DFT results

1. CaCu3O4 (space group Pm-3n, no. 223): DFT-r2SCAN maximum atomic magnetic moment μ_max 0.52 μB, magnetization 0.00 T, energy by which FM order is favored over the best competing order -52 meV per magnetic atom
2. FeAlVO4 (space group Imma, no. 74): r2SCAN+rVV10 maximum atomic magnetic moment μ_max 3.40 μB, magnetization 0.33 T, energy by which FM order is favored over the best competing order -137 meV per magnetic atom